Computed values

We ran DFT-PBEsol on SnPbGe5Se5Te2 in Imm2 (remark: doubtful: the cell and its end members may not have kept one structure) and found that its energy of mixing from Sn2Ge5Se5Te2 and Pb2Ge5Se5Te2 in the Imm2 structure is 1.107 meV/atom.